| crystal | case | functional | remark | activation barrier (from the adsorbed state) [eV] | transition-state energy (relative to the separated reactants) [eV] |
|---|---|---|---|---|---|
| amorphous HfO2 with 6.7 OH per nm², carrying the product of O-H* + Ru(PhEt)(Et-chd) → O-Ru(PhEt)(Et-chd·H)* | reaction Ru(PhEt)(Et-chd·H)* + H2 → Ru(Et-chd·H)(H2)* + PhEt (with further changes of bonds), 1.19 nm² cell | HSE06-D3(BJ)//r2SCAN+rVV10 | not checked against measurements; a lower path may exist; one patch of a glass that a learned potential made; the precursor's own reaction is doubtful; the saddle covers only part of the step | 1.27 | 1.10 |